Computed values

Calculations on the etch step (*N)2(*NH)Si(SH) + HF(g) + H2O(g) → (*N)2SiF(SH) + *NH2 + H2O(g) (HF breaking the Si-N back bond (to *NH), with H2O as the proton's relay) on (0001) face of beta-Si3N4 carrying 6.0 NH2 and 6.0 NH groups per square nanometer (simulation box with 1.50 nm² in-plane area) with HSE06-D3(BJ)//r2SCAN+rVV10 with a ωB97M-V cluster correction (remark: r2SCAN+rVV10 missed its lab check on barriers; a higher saddle may lie on the way; a proton is already shared or passed in the adsorbed state; the path runs on past a lower adduct) yield a ΔE‡ relative to the adsorbed reactants of 2.07 eV and an overall Ea (max. rise from any state to a later one, incl. desorption) of 2.55 eV.

With rev-vdW-DF2//r2SCAN+rVV10, we obtain for the reaction Te(C2H5)2(g) → TeC2H5* + C2H5* (dissociative adsorption) at the two atoms of one dimer (bare As and bare As) on clean GaAs(001)-c(4×4)β (the dimer is the middle one of its block, 1.28 nm² cell) (remark: r2SCAN+rVV10 missed its lab check on barriers) a forward reaction barrier from the adsorbed state of 1.88 eV, an apparent barrier referenced to separated reactants of 1.24 eV, an Ea,rev of 1.41 eV and an overall energy barrier (largest rise from any state to a later one) of 1.88 eV.

Calculations on an N atom (bonded to 2 C and Hf, and to Si of the surface) of intact adsorbed HfCp(NMe2)3 on bare (010) surface of NiSi (space group Pnma, b < a and b < c) (adsorbate coverage of 0.44 per nm²) with r2SCAN on r2SCAN+rVV10 geometries (remark: the thin slab distorts; the surface is metastable, as it has a lower form) yield a ground-state partial charge on N from Bader analysis of -1.48 e, a Q_Bader of N (final state, incl. core-hole charge) of -1.32 e and a Bader electron gain ΔN of the adsorbate in response to core ionization (overestimates the transferred charge) of 0.44.

With transition-state theory with Eckart tunneling on r2SCAN-D4//ωB97X-D3(BJ), we obtain for the gas-phase reaction TiF4 + CH3SH → Ti(CH3S)F3 + HF (remark: the same calculation in ωB97M-V missed its lab check on rates) a log₁₀ of the rate coefficient in cm³ molecule⁻¹ s⁻¹ at 100 °C in the high-pressure limit of -21.9, a log₁₀ of the rate coefficient in cm³ molecule⁻¹ s⁻¹ at 200 °C in the high-pressure limit of -20.2, a log₁₀ of the rate coefficient in cm³ molecule⁻¹ s⁻¹ at 300 °C in the high-pressure limit of -19.0 and a log₁₀ of the rate coefficient in cm³ molecule⁻¹ s⁻¹ at 400 °C in the high-pressure limit of -18.2.